Calculations on Y₂ScInS₆ (space group R3) with DFT (r2SCAN) yield a K/G of 2.91, a longitudinal elastic wave velocity (vl) of 5.49 km/s, a shear sound velocity of 2.67 km/s, a Debye sound velocity vD of 3.00 km/s, a ΘD of 312 K and a theoretical minimum κL of 0.73 W m⁻¹ K⁻¹. Calculations on Ta₅AlB₂ (space group I4/mcm) with DFT (r2SCAN) (remark: metallic, and in good metals electrons carry most of the heat) yield a K/G of 1.47, a longitudinal elastic wave velocity (vl) of 5.63 km/s, a shear sound velocity of 3.36 km/s, a Debye sound velocity vD of 3.72 km/s, a ΘD of 456 K and a theoretical minimum κL of 1.2 W m⁻¹ K⁻¹. With r2SCAN+U, we obtain for Ag₃Ni₃TeO₈ (space group C2/m) (remark: metallic, and in good metals electrons carry most of the heat) a K/G of 3.80, a longitudinal elastic wave velocity (vl) of 4.90 km/s, a shear sound velocity of 2.16 km/s, a Debye sound velocity vD of 2.44 km/s, a ΘD of 309 K and a theoretical minimum κL of 0.93 W m⁻¹ K⁻¹. Calculations on orthorhombic MoRuP with DFT (r2SCAN) (remark: metallic, and in good metals electrons carry most of the heat) yield a K/G of 2.24, a longitudinal elastic wave velocity (vl) of 6.88 km/s, a shear sound velocity of 3.64 km/s, a Debye sound velocity vD of 4.07 km/s, a ΘD of 509 K and a theoretical minimum κL of 1.4 W m⁻¹ K⁻¹.